a (100)-oriented Rb2HgGeSe4 surface (I-4, #82) (slab thickness = 7.7 Å) was studied in LDA (remark: doubtful: it includes the strain energy of another functional's geometry), where its surface energy equals 0.23 J/m2.

a (100)-oriented Sc2Pd2Sn surface (P4/mbm, #127) (slab thickness = 11.2 Å) was studied in MS1 (remark: doubtful: it includes the strain energy of another functional's geometry), where its surface energy equals 1.48 J/m2.

Within PBEsol, neutral interstitial strontium (Sr_i) in Sr2SnO4 (Pbam, #55) (28 atoms per supercell) is found to have a calculated highest occupied to lowest unoccupied eigenvalue gap of 0.020 eV.

Zr substituting for Sr in cubic perovskite SrFeO3 (Pm-3m) (12.5% Zr) was studied in r2SCAN, where its near-Fermi-level density of states (DOS, window half-width ≈ 0.4 eV) equals 0.212 states/eV per atom, its net spin magnetic moment per cell equals 33.47 Bohr magnetons and its maximum local spin moment equals 3.501 Bohr magnetons.